First-principles data

- La grain-boundary diffusion in fcc Rh along the Σ5 (210)[001] symmetric tilt boundary: RPBE (remark: the same calculation in r2SCAN missed its lab check; may depend on the cell's width) energy barrier for La interstitial or interstitialcy migration along [001] 1.78 eV, energy barrier for La interstitial or interstitialcy migration along [1-20] 1.78 eV